WNbO4 in #65, -0.8% biaxial strain in the (001) plane | AM05 (remark: doubtful: the average over energy may be far from the value at the Fermi level itself, and can even change the other way) | D(E) averaged from about 0.2 eV below to about 0.2 eV above E_F 0.477 states/eV per atom
ordered Zr0.5Ti0.5N in #123, -0.5% biaxial strain in the (110) plane | PBE | volume 10.9 Å³/atom